With hybrid DFT (HSE06), we obtain for the hydrogen–indium complex (H_i–In_Ga) in gallium mononitride (net spin 1 μB at charge 0 and 0 μB at charge -1, in a metastable form at charge 0) (remark: one charge is never the lowest (negative U); the pair isn't bound at some charges) a generalised configuration coordinate offset ΔQ between the 0 and -1 charge states of 2.02 amu^½ Å and a maximum ionic displacement between the 0 and -1 charge states of 0.24 Å. Calculations on C on O's site in HfO2 (Pca21) (on the O site with 4 Hf neighbours at a mean 2.18 Å, net spin 0 μB at charge +2 and 1 μB at charge +1, in a metastable form at charge +1) with DD-r2SCAN (remark: it has rearranged away from the named sites) yield a generalised configuration coordinate offset ΔQ between the +2 and +1 charge states of 3.55 amu^½ Å and a maximum ionic displacement between the +2 and +1 charge states of 0.17 Å. With HISS, we obtain for the tin–fluorine complex (Sn_Si–F_O) in alpha-quartz silicon(IV) oxide (P3221) (net spin 1 μB at charge 0 and 0 μB at charge -1, in a metastable form at charge -1) (remark: it has rearranged away from the named sites) a generalised configuration coordinate offset ΔQ between the 0 and -1 charge states of 5.39 amu^½ Å and a maximum ionic displacement between the 0 and -1 charge states of 0.46 Å.